orthorhombic Sr2InGaS5 (space group Cmc21) / DFT-r2SCAN / specific heat capacity at constant volume cV (T = 298 K) 0.399 kJ/(kg K)